First-principles data

Within r²SCAN, R3m-structured InGaZnO₄ with 7.7×10²⁰ Nb atoms per cubic centimeter in place of 6.25% of its Ga atoms (non-SOC calculation, crystal with distinct Ga and Zn layers, ordered array of charge-neutral dopants, local symmetry Cs, undoped lattice constants from r2SCAN) (remark: not checked against measurements; another form is close in energy, and other methods may prefer it) is found to have a mean energy of the minority-spin Nb d level in the conduction band (above the valence band edge) of 4.32 eV, a bottom of the minority-spin Nb d level in the conduction band (above the valence band edge) of 3.95 eV, a top of the minority-spin Nb d level in the conduction band (above the valence band edge) of 4.66 eV, an occupancy of the minority-spin Nb d level in the conduction band of 0.0 % and a share on Nb of the minority-spin Nb d level in the conduction band of 56 %.